{"compound": "CuPt-ordered In0.5Ga0.5P", "system": "(0001) plane strained biaxially by +1.5%", "method": "DFT-LDA", "V/N [Å³/atom]": 23}
{"compound": "Cs2SnI6", "space_group": "Fm-3m", "method": "GGA-PBEsol", "Voigt–Reuss–Hill shear modulus [GPa]": 5.36, "E_VRH [GPa]": 13.91, "C11 [GPa]": 15.50, "C12 [GPa]": 9.31, "C44 [GPa]": 7.75, "isotropic Poisson ratio (VRH)": 0.296}
{"compound": "Be3CuO4", "space_group": "Amm2", "method": "GGA-PBE", "DOS near EF (about ±0.2 eV) [states/eV per atom]": 0.310, "spin polarization P close to the Fermi level [%]": -78.74, "maximum local spin moment [μB]": 0.572}
{"compound": "MnCoNi6", "space_group": "Pmm2", "system": "+4.5% uniaxial strain along [001]", "method": "GGA-PBE", "DOS near EF (about ±0.2 eV) [states/eV per atom]": 1.145, "spin polarization P close to the Fermi level [%]": -63.70, "maximum local spin moment [μB]": 3.289, "ΔE vs. the undeformed cell [meV atom⁻¹]": 14.56, "stress along the uniaxial loading direction (positive for tension) [GPa]": 9.116}
{"compound": "ordered Sc0.75Al0.25N", "space_group": "R-3m", "method": "optB88-vdW", "remark": "doubtful: it includes the strain energy of another functional's geometry", "heat of formation [eV atom⁻¹]": -2.0}
{"compound": "corundum-type Ga2O3", "system": "uniaxial [0001] strain of +2.4%, laterally clamped", "method": "GGA-PBE", "ΔE vs. the undeformed cell [meV atom⁻¹]": 5.459, "stress along the uniaxial loading direction (positive for tension) [GPa]": 7.423}
{"compound": "WS2", "space_group": "P63/mmc", "system": "+3.6% biaxial strain in the (0001) plane, other dimensions held", "method": "PBE+D3(BJ)", "minimum optical phonon frequency ω_min at the Γ point (imaginary modes negative) [cm^-1]": 24.78}
{"compound": "Pd5AuSn2", "space_group": "Amm2", "method": "SevenNet-0 (machine-learned potential)", "V/N [Å³/atom]": 17}
{"compound": "TiPtS4", "space_group": "P-3m1", "method": "GGA-PBEsol", "remark": "doubtful: it includes the strain energy of another functional's geometry", "heat of formation [eV atom⁻¹]": -0.9}
{"compound": "ordered Hf0.75Zr0.25N", "space_group": "C2/m", "method": "MACE-MPA-0 (machine-learned potential)", "heat of formation [eV atom⁻¹]": -1.8}
{"compound": "ordered GaAs0.625Sb0.375", "space_group": "Cm", "method": "PBE+SOC", "remark": "doubtful: it includes the strain energy of another functional's geometry", "heat of formation [eV atom⁻¹]": -0.2}
{"compound": "LaYAl2O6", "space_group": "I-42m", "method": "GGA-PBE", "orientationally averaged effective hole mass (harmonic average) [m_e]": 1.065}
{"compound": "Ba2PbSnF8", "space_group": "P4mm", "method": "DFT-LDA", "V/N [Å³/atom]": 16}
{"compound": "BaSrMn2O6", "space_group": "P-6m2", "system": "spins ferromagnetic", "method": "GGA-PBE", "maximum local spin moment [μB]": 2.807}
{"compound": "ordered In0.5Ga0.5Sb", "space_group": "P4/mmm", "method": "r2SCAN meta-GGA", "V/N [Å³/atom]": 26}
{"compound": "ScInAl2N4", "space_group": "P2/m", "system": "(001) plane strained biaxially by +1%", "method": "GGA-PBE", "calculated bandgap [eV]": 1.9}